Compound	Symmetry	Case	Method	Distance from Si to Al (the 3 nearest Al) [Å]	Stretching force constant between Si and Al (the 3 nearest Al) [eV/Å²]	Distance from Si to Al (the 4th nearest Al) [Å]	Stretching force constant between Si and Al (the 4th nearest Al) [eV/Å²]
wurtzite AlN	P63mc	Si on N's site, charge -1	DFT-HSE06	2.17	16.1	2.22	12.8